LAK on r²SCAN geometries predicts that an In atom (bonded to 6 O; 3.71 Å from the defect) at interstitial H (charge -1; as H on metal; nearest metals Zn at 1.7 Å, Zn at 1.9 Å, In at 2.2 Å, Zn at 2.7 Å and Ga at 3.5 Å) in a-In–Ga–Zn–O with cation ratio In:Ga:Zn = 1:1:2 (remark: such values missed their lab check, which had only other elements; a learned potential made the glass; usually not the lowest form at this charge) has a nuclear quadrupole interaction constant C_Q(¹¹⁵In) of 188 MHz.
transition-state theory on RPBE//r²SCAN+rVV10 gives the etch step *NbO + *Cl → NbOCl(g) (the Nb is an adatom, and takes Cl from the terrace) on Nb(110) with 0.8 Cl per nm² on its terrace (1.23 nm² cell) (remark: not checked against measurements; its electronic state is in doubt; the products lie above the transition state; the saddle may be that of another motion) a log10 of the rate constant for crossing the barrier (in s⁻¹) at 25 °C of 6.6, a log10 of the rate constant for crossing the barrier (in s⁻¹) at 250 °C of 9.2 and a log10 of the rate constant for crossing the barrier (in s⁻¹) at 600 °C of 10.6.
HSE06 hybrid DFT predicts that In on Si's site in diamond cubic Si in Fd-3m (charge 0, spin 1/2, about Cs symmetry, nucleus: In with 4 Si at 2.52 to 2.60 Å, part of the defect, 2.6 Å from the atom with the most spin) (remark: the cell is far too small for this state; the isotropic part lacks core polarization) has a principal ¹¹⁵In hyperfine coupling constant of smallest magnitude of 1.29 MHz, an intermediate-magnitude principal value of the ¹¹⁵In hyperfine tensor of -149 MHz and a largest-magnitude principal component of the indium-115 hyperfine interaction of -149 MHz.
r²SCAN + spin-orbit coupling + Boltzmann transport with a constant mean free path gives rhombohedral La2CCl in R-3m (r2SCAN-optimized geometry) (remark: the same calculation in r2SCAN missed its lab check; so anisotropic that a polycrystal's value can lie far from the mean) an ordinary low-field Hall coefficient R_H for B ∥ a at 295 K (negative for electrons) of -2.93 ×10⁻¹⁰ m³/C, a R_H (ordinary, B → 0, B ∥ c, T = 295 K, negative if electron-like) of -4.84 ×10⁻¹⁰ m³/C and an orientationally averaged weak-field ordinary Hall coefficient at 295 K of -3.57 ×10⁻¹⁰ m³/C.